Within DD-r2SCAN, a W–vacancy defect pair (W_Hf–V_Hf) in monoclinic hafnium oxide (μ_tot(q = +2) = 2 μB, μ_tot(q = +1) = 1 μB) (remark: the same atoms are lower as another defect; the pair isn't bound at some charges; such values missed their lab check) is found to have an emission linewidth at 0 K for electron capture by the +2 charge state of 0.59 eV.
Within DFT-HSE06, a Zn–Zn defect pair (Zn_Si–Zn_Si) in silicon (μ_tot(q = -1) = 1 μB, μ_tot(q = -2) = 0 μB) (remark: such values missed their lab check) is found to have an emission linewidth at 0 K for electron capture by the -1 charge state of 0.09 eV and a PL band width W(0 K) for hole capture by the -2 state of 0.06 eV.
A Zn–vacancy defect pair (Zn_Ga–V_Ga) in gallium nitride (μ_tot(q = -1) = 3 μB, μ_tot(q = -2) = 2 μB) was studied in DFT-r2SCAN (remark: the spin is unsure; the pair isn't bound at some charges; such values missed their lab check), where its emission linewidth at 0 K for electron capture by the -1 charge state equals 0.34 eV and its PL band width W(0 K) for hole capture by the -2 state equals 0.33 eV.
Within DFT-r2SCAN, C in an interstitial position in monoclinic zirconia (spin state with total moment 1 μB for defect charge -1 and 0 μB for defect charge -2, metastable form of the defect at charge -1) (remark: one charge is never the lowest (negative U); the host also self-traps holes; such values missed their lab check) is found to have a PL band width W(0 K) for hole capture by the -2 state of 0.52 eV.
Within DFT-HSE06, substitutional Pt on the Si site in 3C-silicon carbide (μ_tot(q = 0) = 2 μB, μ_tot(q = -1) = 3 μB) (remark: the spin is unsure; such values missed their lab check) is found to have a PL band width W(0 K) for hole capture by the -1 state of 0.34 eV.
Within DFT-HSE06, a P–vacancy defect pair (P_Ge–V_Si) in zinc-blende Si₀.₅Ge₀.₅ (chemically ordered alloy, total spin moment of 2 μ_B in the -1 charge state and 1 μ_B in the -2 charge state) (remark: the spin is unsure; such values missed their lab check) is found to have a PL band width W(0 K) for hole capture by the -2 state of 0.11 eV.
Within DFT-r2SCAN, interstitial C next to interstitial H in C (space group Fd-3m) (net spin 1 μB at charge 0 and 0 μB at charge -1) (remark: such values missed their lab check) is found to have an emission linewidth at 0 K for electron capture by the 0 charge state of 0.17 eV and a PL band width W(0 K) for hole capture by the -1 state of 0.18 eV.
Within DD-r2SCAN, C on O's site in HfZrO4 (space group Pc) (on the O site with 2 Hf + 2 Zr neighbours at a mean 2.19 Å, net spin 1 μB at charge +3 and 0 μB at charge +2) (remark: it has rearranged away from the named sites; such values missed their lab check) is found to have an emission linewidth at 0 K for electron capture by the +3 charge state of 0.50 eV.